Simulation summary

According to r²SCAN+SOC, Ga2NP [P3m1] (+1.2% uniaxial strain along [0001]) has a density of states within about 0.2 eV of the Fermi energy of 0.066 states/eV per atom. According to r2SCAN meta-GGA, VSi [F-43m] has a density of states within about 0.2 eV of the Fermi energy of 1.262 states/eV per atom, a ⟨v_F⟩ of 1.468 10⁵ m/s, a degree of spin polarisation around E_F of 91.66 % and a largest atomic spin magnetic moment of 1.116 μB. According to optB88-vdW, Co2Pt3PdNi2 [Pmm2] (-2% biaxial strain in the (100) plane) has a density of states within about 0.2 eV of the Fermi energy of 1.492 states/eV per atom, a degree of spin polarisation around E_F of -66.76 % and a largest atomic spin magnetic moment of 1.852 μB. According to DFT (PBE), FeCoB2 [Amm2] (+2% axial strain in the [100] direction) has a density of states within about 0.2 eV of the Fermi energy of 0.650 states/eV per atom, a ⟨v_F⟩ of 1.929 10⁵ m/s, a degree of spin polarisation around E_F of -23.98 %, a largest atomic spin magnetic moment of 0.886 μB, an E_strained − E_unstrained of 2.402 meV atom⁻¹ and a tension-positive uniaxial stress of 4.618 GPa. According to DFT (PBE), rock salt TbN (+0.8% axial strain in the [111] direction) (remark: doubtful) has a density of states within about 0.2 eV of the Fermi energy of 1.034 states/eV per atom and a degree of spin polarisation around E_F of -93.49 %. According to DFT (PBE), PtAl [R-3m] has a density of states within about 0.2 eV of the Fermi energy of 0.267 states/eV per atom and a ⟨v_F⟩ of 9.763 10⁵ m/s. At the DFT-LDA level, TaNbVC2 [R3m] shows a density of states within about 0.2 eV of the Fermi energy of 0.401 states/eV per atom. According to LAK, VTi3Si2Ge2 [Pm] has a density of states within about 0.2 eV of the Fermi energy of 0.474 states/eV per atom. According to DFT (PBE), a freestanding sheet of WNbS3Se has a density of states within about 0.2 eV of the Fermi energy of 0.518 states/eV per atom. According to DFT (PBEsol), Sn4GeSi3 [R3m] (biaxial ε_∥ = -1%, (0001) plane) has a density of states within about 0.2 eV of the Fermi energy of 0.248 states/eV per atom, an E_strained − E_unstrained of 1.457 meV atom⁻¹ and an avg. in-plane stress (+ = tension) of -0.922 GPa. At the DFT (PBEsol) level, antiperovskite Co3SnC (biaxial ε_∥ = -1.2%, (001) plane) shows a density of states within about 0.2 eV of the Fermi energy of 0.826 states/eV per atom, a degree of spin polarisation around E_F of -9.48 % and a largest atomic spin magnetic moment of 0.561 μB. According to DFT-LDA, MnFe5 [P-3m1] (-0.75% biaxial strain in the (0001) plane) has a density of states within about 0.2 eV of the Fermi energy of 1.266 states/eV per atom, a degree of spin polarisation around E_F of 46.08 % and a largest atomic spin magnetic moment of 2.015 μB. According to r2SCAN meta-GGA, Sb2S2Te [I4/mmm] (at a pressure of 8 GPa) (remark: doubtful) has a density of states within about 0.2 eV of the Fermi energy of 0.089 states/eV per atom. At the DFT (PBEsol) level, ThNi2Ge2 [I4/mmm] (biaxial ε_∥ = -0.75%, (001) plane) shows a density of states within about 0.2 eV of the Fermi energy of 0.596 states/eV per atom, an E_strained − E_unstrained of 1.225 meV atom⁻¹ and an avg. in-plane stress (+ = tension) of -1.644 GPa. At the DFT-LDA level, K2TeBrF6 [Fm-3m] shows a density of states within about 0.2 eV of the Fermi energy of 0.338 states/eV per atom. According to PBE+D3(BJ), VPt2Se4Te2 [C2/m] has a density of states within about 0.2 eV of the Fermi energy of 0.549 states/eV per atom, a degree of spin polarisation around E_F of 59.73 % and a largest atomic spin magnetic moment of 1.525 μB. At the DFT (PBE) level, TaNb4N5 [P-6m2] (biaxial ε_∥ = -2.4%, (11-20) plane) shows a density of states within about 0.2 eV of the Fermi energy of 0.096 states/eV per atom. According to r2SCAN meta-GGA, NiAuSn8 [C222] (biaxial ε_∥ = +1%, (001) plane) has a density of states within about 0.2 eV of the Fermi energy of 0.387 states/eV per atom and an avg. in-plane stress (+ = tension) of 1.242 GPa. According to rSCAN, CoPdGe2 [Pmn21] (+1.5% axial strain in the [100] direction) has a density of states within about 0.2 eV of the Fermi energy of 0.309 states/eV per atom, an E_strained − E_unstrained of 0.567 meV atom⁻¹ and a tension-positive uniaxial stress of 1.080 GPa. At the SCAN level, CaFeO2 [P4/mmm] shows a density of states within about 0.2 eV of the Fermi energy of 0.310 states/eV per atom, a ⟨v_F⟩ of 4.039 10⁵ m/s, a degree of spin polarisation around E_F of -65.72 % and a largest atomic spin magnetic moment of 3.251 μB. At the optB88-vdW level, CrMoN2 [P63/mmc] (ε_biax = +3.6% in the (0001) plane, all other strains zero) shows a density of states within about 0.2 eV of the Fermi energy of 0.756 states/eV per atom, an E_strained − E_unstrained of 49.26 meV atom⁻¹ and an avg. in-plane stress (+ = tension) of 22.97 GPa. At the revTPSS level, CuGaS2 [R-3m] (biaxial ε_∥ = -1.5%, (0001) plane) shows a density of states within about 0.2 eV of the Fermi energy of 0.333 states/eV per atom and a ⟨v_F⟩ of 3.987 10⁵ m/s. According to DFT (PBE), Rb2Sn2O5 [P4/mmm] (+2.4% uniaxial strain along [100]) has a density of states within about 0.2 eV of the Fermi energy of 0.103 states/eV per atom, an E_strained − E_unstrained of 2.088 meV atom⁻¹ and a tension-positive uniaxial stress of 1.976 GPa. According to DFT (PBE), TiTaGe2 [P4/mmm] has a density of states within about 0.2 eV of the Fermi energy of 0.733 states/eV per atom and a ⟨v_F⟩ of 3.804 10⁵ m/s.